DFT results

NbO₄₈Sc₂₄Y₇ [No. 148] by r²SCAN (remark: the magnetic order is undecided) -> magnetic moment 0.0 μB/atom
BaO₃Si [No. 14] by r2SCAN+rVV10 -> magnetic moment 0.0 μB/atom